Simulation summary

Formula & Symmetry & System & Functional & Remark & Result \\
\hline
HgCd4SeTe4 & Cm & - & r2SCAN meta-GGA & - & effective mass of electrons 0.05 mₑ \\
Ta2HfK3O9 & P-3m1 & neutral carbon in an interstitial position, 45-atom cell, μi = μi(pure element) & r2SCAN+SOC & doubtful: it includes the strain energy of another functional's geometry & E_f -0.56 eV \\
GaCr3C(110) & Cmcm & 5.4-Å-thick slab & DFT (PBEsol) & doubtful & average nearest-neighbor distance 1.996 Å; geometric slab thickness excluding atomic radii 4.511 Å; minimum interatomic distance 1.831 Å \\
Zn7NaO8 & Fmm2 & short dopant–dopant distance & HSE06 hybrid DFT & doubtful: it includes the strain energy of another functional's geometry & pairwise interaction energy ΔE_int (positive = repulsive) 0.078 eV \\
NiMo2(101) & I4/mcm & 7.4-Å-thick slab & DFT-LDA & doubtful: it includes the strain energy of another functional's geometry & surface energy per unit area 3.13 J m⁻² \\
Zr4Hf2Sc(11-20) & R-3m & 7.9-Å-thick slab & HSE06 hybrid DFT & - & calculated band gap 0.00 eV \\
ZnB2CrO6 & R-3 & neutral interstitial oxygen, 40-atom supercell & r2SCAN meta-GGA & - & greatest distance moved by any host atom 0.871 Å \\
MgCa2O3(001) & Immm & 19.5-Å-thick slab & DFT-LDA & doubtful: it includes the strain energy of another functional's geometry & surface energy per unit area 1.66 J m⁻² \\
SnCs2Sb2 & C2/c & neutral tin vacancy defect, 30-atom supercell & RS-DDH & - & calculated widest band gap in the vicinity of the Fermi level 1.007 eV; calculated ε(lowest unoccupied) − ε(highest occupied) 1.007 eV \\
Chevrel-phase Mo6NpSe8 & R-3 & vanadium on the molybdenum site, 1-in-12 replacement & DFT (PBEsol) & - & cell length a 9.215 Å; c-axis lattice parameter 11.85 Å; mean distance between the dopant and its 9 nearest neighbours 2.606 Å; atomic volume change ΔΩ/Ω0 -0.635 % \\
Bi2Sb2S2TeSe3 & Cm & - & rev-vdW-DF2 & doubtful & directionally averaged hole effective mass (harmonic mean) 0.758 mₑ \\
AgRhMg6(100) & I4/mmm & 6.8-Å-thick slab & r2SCAN meta-GGA & - & work function 3.87 eV \\
Ni3CoFe(001) & Cmcm & 6.9-Å-thick slab & r2SCAN meta-GGA & - & electronic DOS in a window of about ±0.2 eV centered on the Fermi energy 0.708 states/eV per atom; spin polarization P close to the Fermi level -61.63 %; largest single-site spin moment (m_max) 3.264 Bohr magnetons \\
LiInP2O7 & P21 & Mg substituting for Li, 1 in 6 & MS1 & - & calculated widest band gap in the vicinity of the Fermi level 3.321 eV; calculated ε(lowest unoccupied) − ε(highest occupied) 0.657 eV \\
Rh7Y & Fm-3m & - & r2SCAN meta-GGA & - & cell length a 7.800 Å \\
Al2Ga8AsPSb8 & Cm & - & WC & - & electronic DOS in a window of about ±0.4 eV centered on the Fermi energy 0.050 states/eV per atom \\